| Crystal | Symmetry | Case | Functional | Remark | Result |
|---|---|---|---|---|---|
| BiSbTe2Br2 | Pm | - | MACE-MPA-0+D3(BJ) (machine-learned potential) | - | bulk modulus K 24 GPa |
| Sr$_{2}$Zn$_{3}$CdO$_{6}$ | No. 5 | on the lattice of Ba2Zn3CdO6 | GGA-PBEsol | without LO-TO splitting | ω$_{max}$(Γ) 578 cm-1 |
| RbAg$_{2}$AuS$_{2}$ | No. 12 | +1.6% biaxial strain in the (010) plane, other dimensions held | DD-RSH-CAM+SOC | - | calculated E$_{g}$ 3.36 eV |
| CoO | Cmc21 | - | PBEsol+DMFT | - | maximum PM-phase persistent d-shell moment 2.811 μ_B; maximum short-time (τ = 0) d-shell moment 2.845 μ_B |
| LaCuNiP$_{2}$ | No. 119 | - | MACE-MPA-0 (machine-learned potential) | - | elastic stiffness coefficient c$_{44}$ 65.05 GPa; Poisson's ratio (Voigt–Reuss–Hill average) 0.294; longitudinal acoustic velocity (polycrystalline average) 5.043 km/s; transverse wave speed c$_{T}$ in a polycrystalline solid 2.724 km/s; θ$_{D}$ from the mean sound velocity 358.3 K |
| orthorhombic barium disilicide | - | - | GGA-PBEsol | doubtful | total (electronic + ionic) dielectric constant 20.4 |
| HfMo2S8W | P-6m2 | - | rVV10 | - | lowest ω$_{opt}$(Γ) (< 0 if imaginary) 14.57 cm-1 |
| yttrium pyrogermanate | No. 12 | - | r2SCAN+D3(BJ) | without LO-TO splitting | ω$_{max}$(Γ) 969 cm-1 |
| PtCd3 | P4/mmm | on the lattice of PtAu3 | BEEF-vdW | doubtful | ⟨v$_{F}$⟩ 8.719 10⁵ m/s |
| ScFeAu$_{4}$ | No. 123 | - | r2SCAN meta-GGA | - | lattice parameter a 3.448 Å; c lattice constant 8.695 Å; calculated density 14.27 g/cm³; mean nearest-neighbour (NN) spacing 2.796 Å; avg. distance from Fe to its 10 NNs 2.806 Å |
| ReAlPb | No. 129 | - | PET-OMAD-S (machine-learned potential) | - | elastic stiffness coefficient c$_{11}$ 120.7 GPa; elastic stiffness coefficient c$_{12}$ 124.9 GPa; elastic stiffness coefficient c$_{13}$ 52.59 GPa; elastic stiffness coefficient c$_{33}$ 77.74 GPa; elastic stiffness coefficient c$_{44}$ 12.06 GPa |
| MgB$_{2}$GeO$_{6}$ | No. 148 | +4.5% biaxial strain in the (11-20) plane, other dimensions held | TASK | - | calculated E$_{g}$ 5.73 eV |
| PdV$_{2}$O$_{6}$ | No. 12 | - | HSE06 hybrid DFT | - | calculated E$_{g}$ 2.70 eV |
| ZrMoZn$_{4}$ | No. 216 | +1% biaxial strain in the (111) plane, other dimensions held | LAK | - | DOS within ~0.2 eV of E$_{F}$ 0.408 states/eV per atom |
| RbKNa$_{2}$Se$_{2}$ | No. 99 | - | r2SCAN meta-GGA | - | effective mass of electrons 0.27 m0 |
| PbTe3 | P4/mmm | - | SCAN | doubtful | DOS within ~0.2 eV of E$_{F}$ 0.407 states/eV per atom; ⟨v$_{F}$⟩ 11.03 10⁵ m/s |